Computed values

LAK on r²SCAN geometries gives an In atom (neighbours O at 2.04, 2.09 and 2.18 Å; nearest metal Zn at 2.77 Å; 3.41 Å from the defect) with the most spin in its sphere at an O vacancy holding one H (charge 0; as H on metal; the missing O was bonded to 2 In and 1 Ga; nearest metals Ga at 1.7 Å, In at 1.9 Å, Ga at 3.3 Å, In at 3.4 Å and Zn at 3.7 Å) in amorphous InGaZnO4 of low density (4.75 g/cm³) (remark: not checked against measurements; a learned potential made the glass; the isotropic part lacks core polarization; this form is never the stable one in HSE06) an isotropic hyperfine interaction with the indium-115 nucleus of 6582 MHz, a principal hyperfine parameter A_ii of ¹¹⁵In (smallest in magnitude) of 6476 MHz, a principal hyperfine parameter A_ii of ¹¹⁵In (second largest in magnitude) of 6478 MHz and a largest-magnitude principal value of the ¹¹⁵In hyperfine tensor of 6791 MHz.